1. tetragonal barium thioaluminate(100) slab (I422), d_slab = 3.8 Å: HSEsol+SOC calculated energy band gap 4.0 eV [experiment: bulk BaAl2S4 (cubic, Pa-3): band gap 4.1 eV]
2. orthorhombic SnIn5Au3(100) slab (Imm2), d_slab = 9.2 Å: HSE06 calculated energy band gap 0.0 eV
3. tetragonal AlNi2V(110) slab (P4/mmm), d_slab = 9.3 Å: r²SCAN (remark: doubtful: the cells may be in different spin or electronic states, so their differences needn't come from the stated change) DOS within ~0.2 eV of E_F 0.799 states/eV per atom
4. tetragonal Zn3Au4Ni (P4/mmm): r²SCAN DOS within ~0.4 eV of E_F 0.417 states/eV per atom
5. tetragonal MgBaGe (P4/nmm): PBEsol DOS within ~0.4 eV of E_F 0.188 states/eV per atom, Hill shear modulus 24.33 GPa, isotropic Young's modulus in the Voigt–Reuss–Hill (VRH) scheme 59.45 GPa, elastic stiffness coefficient c11 77.09 GPa, elastic stiffness coefficient c12 11.28 GPa, elastic stiffness coefficient c13 22.09 GPa
6. TiMnO4 (P21/c): rMS-RPBEl largest atomic spin magnetic moment 2.675 Bohr magnetons
7. KCd2Zn2As3 (R-3m), (11-20) surface, 8.4 Å film: SG4 electron affinity 3.4 eV
8. tetragonal cadmium indate (I41/amd), substitutional vanadium on the In site, site fraction 1/8: DD-r²SCANH (remark: doubtful) calculated largest eigenvalue gap in the neighborhood of the Fermi level 2.025 eV
9. orthorhombic Mg3SSe2(001) slab (Immm), d_slab = 11.4 Å: HSE06 ionization potential 5.6 eV
10. monoclinic Ni8Sc3Mg (Cm): r²SCAN DOS within ~0.4 eV of E_F 0.803 states/eV per atom
11. TiW2Mn, (110) film, about 9 Å thick, with Hf for the outermost Ti: PBEsol vacuum work function 4.6 eV
12. tetragonal Pt2Ta(001) slab (I4/mmm), d_slab = 4.2 Å: HSEsol (remark: doubtful) vacuum work function 5.5 eV
13. cubic BiCu6O8 (Fm-3m), V_{Cu}⁰, 30-site supercell, all Δμ = 0 relative to the elemental phases: r²SCAN defect formation enthalpy ΔH_f 1.4 eV
14. monoclinic gallium(II) iodide (C2), V_{Ga}⁰ (4-fold site), 48 atoms per supercell: DD-RSH-CAM calculated largest eigenvalue gap in the neighborhood of the Fermi level 1.943 eV, calculated HOMO-LUMO gap 1.943 eV, cell spin magnetic moment 1 Bohr magnetons, largest atomic spin magnetic moment 0.341 Bohr magnetons
15. tetragonal AlMg2NaS4 (I-42m): WC B_0 38 GPa
16. monoclinic ordered PbS0.75Se0.25(010) slab (P21/m), d_slab = 6.3 Å: LDA ionization potential 4.9 eV
17. tetragonal AlCuIrRu (P4mm), Pd_{Cu}, site fraction 1/8: vdW-DF-cx DOS within ~0.4 eV of E_F 0.718 states/eV per atom
18. KBaSb (P63/mmc), (11-20) surface, 6.0 Å film: WC electron affinity 2.3 eV
19. monoclinic Pb3S2Se (C2/c): PET-MAD-S 1.6 (machine-learned potential) volume per atom 28 Å³/atom
20. YNbN2 (P63/mmc), (11-20) surface, 4.7 Å film: r²SCAN ⟨d_NN⟩ 2.049 Å, slab thickness d between the centres of the outermost atoms 3.529 Å, shortest interatomic distance d_min 1.912 Å
21. orthorhombic InAgAu2Y3Mg2 (Amm2): PBEsol DOS within ~0.2 eV of E_F 0.713 states/eV per atom
22. orthorhombic Cu3AsS2Se2 (Fmm2), Ge_{As}, site fraction 1/4: HSE06 (remark: doubtful: it includes the strain energy of another functional's geometry) substitutional energy -0.8 eV
23. monoclinic TiCu2Te3 (P21/m), 2D sheet, 1L: r²SCAN+D3(BJ) energy of cleavage 0.4 J/m²
24. Ga3AlP4 (I-42m), In substituting for Ga (site 2 of 2), 1 in 15: r²SCAN+D3(BJ)-ATM substitutional energy 0.5 eV